First-principles data

1. Bi_4 cluster on the clean NiAl(110) surface, most stable structure located, not reacted with the substrate: RPBE (remark: the same calculation in r2SCAN+rVV10 missed its lab check) −E_form per atom of the adsorbed cluster, relative to isolated adatoms (positive = stable) 0.15 eV, adatom detachment energy (one atom, final state an isolated adatom) 0.31 eV, mean adsorption energy per atom relative to free atoms (positive = exothermic) 2.87 eV, dissociation energy into adsorbed 2-atom and 2-atom clusters 0.22 eV
2. adsorbed Bi cluster of size n = 2 on Ag(111), most stable structure located, not reacted with the substrate: DFT (PBEsol) (remark: the same calculation in r2SCAN+rVV10 missed its lab check) −E_form per atom of the adsorbed cluster, relative to isolated adatoms (positive = stable) 0.22 eV, adatom detachment energy (one atom, final state an isolated adatom) 0.44 eV, mean adsorption energy per atom relative to free atoms (positive = exothermic) 3.02 eV
3. a 6-atom Sb cluster on bare RuAl(110), lowest form found, unreacted with the surface: DFT (PBEsol) (remark: the same calculation in r2SCAN+rVV10 missed its lab check) −E_form per atom of the adsorbed cluster, relative to isolated adatoms (positive = stable) 0.06 eV, adatom detachment energy (one atom, final state an isolated adatom) 0.10 eV, mean adsorption energy per atom relative to free atoms (positive = exothermic) 4.66 eV, dissociation energy into adsorbed 4-atom and 2-atom clusters 0.09 eV, dissociation energy into adsorbed 3-atom and 3-atom clusters 0.25 eV
4. Sb_6/hydroxylated α-Al2O3(0001) with 15.3 μ-OH per nm², most stable structure located, not reacted with the substrate: r2SCAN+rVV10 (remark: this method missed its lab check) −E_form per atom of the adsorbed cluster, relative to isolated adatoms (positive = stable) 1.91 eV, adatom detachment energy (one atom, final state an isolated adatom) 2.36 eV, mean adsorption energy per atom relative to free atoms (positive = exothermic) 2.36 eV, dissociation energy into adsorbed 4-atom and 2-atom clusters 1.04 eV, dissociation energy into adsorbed 3-atom and 3-atom clusters 1.84 eV
5. a 2-atom Mg cluster on Rh(111), lowest form found, unreacted with the surface: r2SCAN+rVV10 (remark: this method missed its lab check; the slab's magnetism may be an artefact) −E_form per atom of the adsorbed cluster, relative to isolated adatoms (positive = stable) -0.03 eV, adatom detachment energy (one atom, final state an isolated adatom) -0.06 eV, E_form per atom (vs. bulk metal) -0.98 eV, mean adsorption energy per atom relative to free atoms (positive = exothermic) 2.80 eV
6. adsorbed Sb cluster of size n = 4 on Cu(100), most stable structure located, not reacted with the substrate: RPBE (remark: the same calculation in r2SCAN+rVV10 missed its lab check) −E_form per atom of the adsorbed cluster, relative to isolated adatoms (positive = stable) 0.04 eV, mean adsorption energy per atom relative to free atoms (positive = exothermic) 3.06 eV, dissociation energy into adsorbed 2-atom and 2-atom clusters -0.12 eV
7. Fe_4 cluster on the clean AlN(10-10) surface, most stable structure located, not reacted with the substrate: r2SCAN+rVV10 (remark: this method missed its lab check; the flat form isn't level) −E_form per atom of the adsorbed cluster, relative to isolated adatoms (positive = stable) 0.69 eV, adatom detachment energy (one atom, final state an isolated adatom) 1.10 eV, E_form per atom (vs. bulk metal) 1.47 eV, mean adsorption energy per atom relative to free atoms (positive = exothermic) 3.41 eV, dissociation energy into adsorbed 2-atom and 2-atom clusters 1.24 eV
8. a 3-atom Sb cluster on TiN(111), with a full layer of O in the places of the next N, lowest form found, unreacted with the surface: RPBE (remark: the same calculation in r2SCAN+rVV10 missed its lab check; an idealized termination) −E_form per atom of the adsorbed cluster, relative to isolated adatoms (positive = stable) 1.58 eV, adatom detachment energy (one atom, final state an isolated adatom) 2.71 eV, mean adsorption energy per atom relative to free atoms (positive = exothermic) 1.81 eV
9. a 4-atom Sb cluster on θ-TaN(0001), with a full layer of NH in the places of the next N, lowest form found, unreacted with the surface: RPBE (remark: the same calculation in r2SCAN+rVV10 missed its lab check; an idealized termination) −E_form per atom of the adsorbed cluster, relative to isolated adatoms (positive = stable) 1.96 eV, adatom detachment energy (one atom, final state an isolated adatom) 3.32 eV, mean adsorption energy per atom relative to free atoms (positive = exothermic) 2.13 eV, dissociation energy into adsorbed 2-atom and 2-atom clusters 2.71 eV
10. a 3-atom Al cluster on bare TiC(100), lowest form found, unreacted with the surface: RPBE (remark: the same calculation in r2SCAN+rVV10 missed its lab check) −E_form per atom of the adsorbed cluster, relative to isolated adatoms (positive = stable) 0.41 eV, adatom detachment energy (one atom, final state an isolated adatom) 0.88 eV, E_form per atom (vs. bulk metal) 0.48 eV, mean adsorption energy per atom relative to free atoms (positive = exothermic) 2.67 eV
11. 3-atom Ru nucleus on low-cristobalite SiO2(101) covered with 4.9 NH2 per nm², most stable structure located, not reacted with the substrate: DFT (PBEsol) (remark: the same calculation in r2SCAN+rVV10 missed its lab check; may include a change of the surface itself; an atom lies within the surface; includes the cost of raising sunken adatoms to the surface; rests on an intact structure that is metastable against reacting with the surface; the surface is metastable, as it has a lower form) −E_form per atom of the adsorbed cluster, relative to isolated adatoms (positive = stable) 0.80 eV, adatom detachment energy (one atom, final state an isolated adatom) 1.63 eV
12. Ta_4 cluster on the clean TaC(100) surface, most stable structure located, not reacted with the substrate: RPBE (remark: the same calculation in r2SCAN+rVV10 missed its lab check; the intact adatom is only metastable) −E_form per atom of the adsorbed cluster, relative to isolated adatoms (positive = stable) 1.71 eV
13. Mg_6 on hydroxylated m-HfO2(-111) (2.3 terminal and 2.3 bridging OH groups per nm²), most stable structure located, not reacted with the substrate: r2SCAN+rVV10 (remark: this method missed its lab check; the program warned about an electronic state) −E_form per atom of the adsorbed cluster, relative to isolated adatoms (positive = stable) 0.37 eV, adatom detachment energy (one atom, final state an isolated adatom) 0.49 eV, E_form per atom (vs. bulk metal) 0.59 eV, mean adsorption energy per atom relative to free atoms (positive = exothermic) 1.22 eV, dissociation energy into adsorbed 4-atom and 2-atom clusters -0.01 eV, dissociation energy into adsorbed 3-atom and 3-atom clusters 0.34 eV
14. Ta_2 cluster on the clean GaN(10-10) surface, most stable structure located, not reacted with the substrate: HSE06+D3(BJ)//r2SCAN+rVV10 (remark: the same calculation in r2SCAN+rVV10 missed its lab check; the intact adatom is only metastable; rests on an intact structure that is metastable against reacting with the surface) −E_form per atom of the adsorbed cluster, relative to isolated adatoms (positive = stable) -0.25 eV, adatom detachment energy (one atom, final state an isolated adatom) -0.50 eV
15. Mg_4/β-Si3N4(10-10) with surface NH2 and NH densities of 4.5 and 4.5 nm⁻², respectively, most stable structure located, not reacted with the substrate: HSE06+D3(BJ)//r2SCAN+rVV10 (remark: the same calculation in r2SCAN+rVV10 missed its lab check) −E_form per atom of the adsorbed cluster, relative to isolated adatoms (positive = stable) 0.35 eV, mean adsorption energy per atom relative to free atoms (positive = exothermic) 0.86 eV, dissociation energy into adsorbed 2-atom and 2-atom clusters 0.99 eV
16. a 6-atom Zn cluster on bare InP(110), lowest form found, unreacted with the surface: r2SCAN+rVV10 (remark: this method missed its lab check; the intact adatom is only metastable; the flat form isn't level) −E_form per atom of the adsorbed cluster, relative to isolated adatoms (positive = stable) 0.08 eV, adatom detachment energy (one atom, final state an isolated adatom) 0.23 eV
17. Ni_2 cluster on the clean RuO2(110) surface, most stable structure located, not reacted with the substrate: DFT (PBEsol) (remark: the same calculation in r2SCAN+rVV10 missed its lab check; includes a change of the slab's own moment; rests on an intact structure that is metastable against reacting with the surface; the slab's magnetism may be an artefact) −E_form per atom of the adsorbed cluster, relative to isolated adatoms (positive = stable) 0.34 eV, adatom detachment energy (one atom, final state an isolated adatom) 0.68 eV
18. Cu_5 cluster on the clean IrO2(110) surface, most stable structure located, not reacted with the substrate: DFT (PBEsol) (remark: the same calculation in r2SCAN+rVV10 missed its lab check; may include a change of the surface itself; the thin slab distorts) −E_form per atom of the adsorbed cluster, relative to isolated adatoms (positive = stable) 0.52 eV, adatom detachment energy (one atom, final state an isolated adatom) 0.46 eV, E_form per atom (vs. bulk metal) 0.41 eV, mean adsorption energy per atom relative to free atoms (positive = exothermic) 3.67 eV, dissociation energy into adsorbed 3-atom and 2-atom clusters 0.62 eV
19. Mn_3 cluster on Mo(110) with a 1/2 ML (2×1) O overlayer in threefold hollows, minimum-energy geometry found, adsorbate–surface reaction allowed: r2SCAN+rVV10 (remark: this method missed its lab check; it reacts with the surface, and a lower structure may well be missing) −E_form per atom of the adsorbed cluster, relative to isolated adatoms (positive = stable) 0.55 eV, mean adsorption energy per atom relative to free atoms (positive = exothermic) 3.28 eV
20. a 3-atom Bi cluster on bare β-Mo2N(001), lowest form found, unreacted with the surface: RPBE (remark: the same calculation in r2SCAN+rVV10 missed its lab check) −E_form per atom of the adsorbed cluster, relative to isolated adatoms (positive = stable) -0.41 eV, adatom detachment energy (one atom, final state an isolated adatom) 0.00 eV, mean adsorption energy per atom relative to free atoms (positive = exothermic) 2.98 eV
21. Fe3 adsorbed on single-layer 1T-PtSe2, most stable structure located, not reacted with the substrate: DFT (PBEsol) (remark: the same calculation in r2SCAN+rVV10 missed its lab check; rests on an intact structure that is metastable against reacting with the surface) −E_form per atom of the adsorbed cluster, relative to isolated adatoms (positive = stable) 0.56 eV, E_form per atom (vs. bulk metal) 2.27 eV, mean adsorption energy per atom relative to free atoms (positive = exothermic) 3.39 eV
22. Co3 cluster adsorbed on the clean (001) surface of monoclinic WO3, most stable structure located, not reacted with the substrate: r2SCAN+rVV10 (remark: this method missed its lab check; may include a change of the surface itself; an atom lies within the surface) −E_form per atom of the adsorbed cluster, relative to isolated adatoms (positive = stable) -0.55 eV, adatom detachment energy (one atom, final state an isolated adatom) -0.68 eV
23. Al3 adsorbed on single-layer 1T-HfS2, most stable structure located, not reacted with the substrate: DFT (PBEsol) (remark: the same calculation in r2SCAN+rVV10 missed its lab check; the flat form isn't level) −E_form per atom of the adsorbed cluster, relative to isolated adatoms (positive = stable) -0.03 eV, adatom detachment energy (one atom, final state an isolated adatom) 0.06 eV, E_form per atom (vs. bulk metal) 0.99 eV, mean adsorption energy per atom relative to free atoms (positive = exothermic) 2.82 eV
24. Rh2 adsorbed on clean wurtzite ZnO(10-10), most stable structure located, not reacted with the substrate: r2SCAN+rVV10 (remark: this method missed its lab check; the intact adatom is only metastable; rests on an intact structure that is metastable against reacting with the surface) −E_form per atom of the adsorbed cluster, relative to isolated adatoms (positive = stable) 0.82 eV, adatom detachment energy (one atom, final state an isolated adatom) 1.63 eV